uranium rhodium germanide (URh₂Ge₂) [I4/mmm], +2.4% [100] uniaxial strain / MACE-MPA-0 (machine-learned potential) / average volume per atom: 17.9 Å³ per atom